Simulation summary

Crystal  System  Functional  Remark  Adsorption energy of the reacted state relative to the gas-phase molecule (negative if exothermic) [eV]
TiN(111) with 1 ML NH on the next N sites and adsorbed HCl  coverage 1.08 per nm², reacted: split into Cl (unbound) and H (on N), 1 Cl-H bond opened  r2SCAN+rVV10  not checked against measurements; an idealized termination; other products may be lower  -0.75
SiH2Cl2 adsorbed on fluorinated bixbyite In2O3(111), with 3.4 bridging F per nm²  coverage 0.56 per nm², reacted: split into SiH2Cl (on O) and Cl (on In), 1 Si-Cl bond opened  r2SCAN+rVV10  not checked against measurements; other products may be lower  -1.82
HBr adsorbed on bare monoclinic HfO2(-111)  coverage 0.76 per nm², reacted: split into Br (on Hf) and H (on O), 1 Br-H bond opened  HSE06-D3//r2SCAN+rVV10  not checked against measurements; other products may be lower  -2.38
ZnEt2 adsorbed on Ir(111), with a quarter layer of O in fcc hollows (2×2)  coverage 0.98 per nm², reacted: split into ZnC2H5 (on Ir) and C2H5 (on Ir), 1 Zn-C bond opened  vdW-DF2  not checked against measurements  -1.70
atomic O on the H-terminated Ge(111) surface, with every outermost Ge atom capped by one H  coverage 0.80 per nm², reacted: OH (with H from the surface, on Ge)  r2SCAN+rVV10  not checked against measurements; other products may be lower  -5.36
CH3 adsorbate on the (101) surface of α-cristobalite SiO2 bearing 2.4 Me3SiO– and 2.4 OH groups per nm²  coverage 0.61 per nm², reacted: CH4 (with H from the surface, unbound)  rev-vdW-DF2//r2SCAN+rVV10  not checked against measurements; one of several forms of this termination; other products may be lower  -0.41
HfCp2Me2 adsorbed on β-Si3N4(0001) with 6.0 F and 6.0 NH per nm²  coverage 0.67 per nm², reacted: split into HfC11H13F (with F from the surface, unbound) and CH3 (on Si), 1 Hf-C bond opened  RPBE-D3//r2SCAN+rVV10  not checked against measurements; other products may be lower  -1.47
Si(nPr)Cl3 adsorbed on bare monoclinic WO3(001)  coverage 0.92 per nm², reacted: split into SiC3H7Cl2 (on O and W) and Cl (on W), 1 Si-Cl bond opened  r2SCAN+rVV10  not checked against measurements; other products may be lower  -1.31
SiH3(NMe2) on the adsorbate-free Ni(111) surface  coverage 1.20 per nm², reacted: split into SiC2H8N (on Ni) and H (on Ni), 1 Si-H bond opened  r2SCAN+rVV10  this method missed its lab check  -2.94
NO on 1 ML H-capped Si(111) (one H atop each top Si)  coverage 0.87 per nm², reacted: its N on 2 Si, inserted into a surface bond, and in the surface 1 Si-Si bond opened  rev-vdW-DF2//r2SCAN+rVV10  not checked against measurements; other products may be lower  -0.46
acetic acid adsorbed on bare β-Ga2O3(010)  coverage 0.73 per nm², reacted: split into C2H3O2 (on Ga) and H (on O), 1 O-H bond opened  HSE06-D3//r2SCAN+rVV10  the surface is metastable, as it has a lower form; other products may be lower  -3.33
acetylacetone (enol) adsorbed on fluorinated wurtzite ZnO(10-10), with 11.9 F per nm²  coverage 0.75 per nm², reacted: split into C5H7O2 (on Zn) and H (on O), 1 O-H bond opened  HSE06-D3//r2SCAN+rVV10  not checked against measurements; the surface is metastable, as it has a lower form; other products may be lower  -1.19
SiHCl3 adsorbed on OH-terminated amorphous Al2O3 (7.2 OH nm⁻²)  coverage 0.90 per nm², reacted: split into SiOH2Cl2 (with OH from the surface, unbound) and Cl (on Al), 1 Si-Cl bond opened  rev-vdW-DF2//r2SCAN+rVV10  not checked against measurements; one small patch, and a learned potential made the glass; the surface is metastable, as it has a lower form; other products may be lower  -1.19
Si2Cl6 adsorbed on a clean amorphous InGaZnO4 surface  coverage 0.86 per nm², reacted: split into Si2Cl5 (on O and Zn) and Cl (on Ga), 1 Si-Cl bond opened  ωB97M-V//r2SCAN+rVV10  not checked against measurements; one small patch, and a learned potential made the glass; other products may be lower  -3.45
Si2Cl6 on the (0001) face of hydroxylated hexagonal La2O3 with 10.0 OH/nm²  coverage 0.83 per nm², reacted: split into Si2Cl5 (on O) and Cl (on La), 1 Si-Cl bond opened  ωB97M-V//r2SCAN+rVV10  not checked against measurements; one of several forms of this termination; the surface is metastable, as it has a lower form; other products may be lower  -3.26
InMe3 adsorbed on Si0.5Ge0.5(100)-(2×1), with one H on each dimer atom  coverage 0.82 per nm², reacted: split into InCH3 (on Ge) and 2 × CH3 (on Si), 2 In-C bonds opened  RPBE-D3//r2SCAN+rVV10  not checked against measurements; one random arrangement of the alloy; other products may be lower  -0.75